O₆SnSrTi₂ (Fm3̄m, #225) | SevenNet-0 (machine-learned potential) | lowest optical phonon at the zone centre (negative if imaginary) -191.8 cm⁻¹
BaCaO₆Ti₂ (I4̄2m, #121), on the lattice of SrCaTi2O6 | DFT-PBEsol | lowest optical phonon at the zone centre (negative if imaginary) -61.34 cm⁻¹
t-tellurium, -1.5% uniaxial strain along [1-100] | PET-OMat-S+D3(BJ) (machine-learned potential) | lowest optical phonon at the zone centre (negative if imaginary) 81.19 cm⁻¹
Al₂CoRu (P4/mmm, #123), -0.8% biaxial strain in the (001) plane | DFT-PBEsol | lowest optical phonon at the zone centre (negative if imaginary) 186.3 cm⁻¹
Ta5WN6 (Cm) | PET-OMAD-S (machine-learned potential) | lowest optical phonon at the zone centre (negative if imaginary) 153.6 cm⁻¹
Ge₃Sn (P6₃mc, #186), +1% biaxial strain in the (0001) plane | GFN1-xTB (tight binding) | lowest optical phonon at the zone centre (negative if imaginary) 31.76 cm⁻¹
CaMgOS (R3m, #160) | MACE-MPA-0 (machine-learned potential) | lowest optical phonon at the zone centre (negative if imaginary) 129.4 cm⁻¹
CdSe₂Zn (R3m, #160), +2% biaxial strain in the (0001) plane | Stillinger-Weber (force field) | lowest optical phonon at the zone centre (negative if imaginary) 71.67 cm⁻¹